Calculated properties

compound & case & method & mean bond length d_N–Si from the defect N to its 3 nearest Si atoms (64-atom host supercell, 1×1×1 k-mesh) [Å] \\
\hline
c-silicon & pair made of substitutional Sn and a N interstitial defect, charge 0, Cs symmetry & PBEsol at r2SCAN's lattice & 1.750 \\